| Formula | Space group | Functional | Calculated band gap [eV] |
|---|---|---|---|
| orthorhombic CoMoF7 | Imma, orthorhombic | r2SCAN+U+rVV10 | 1.38 |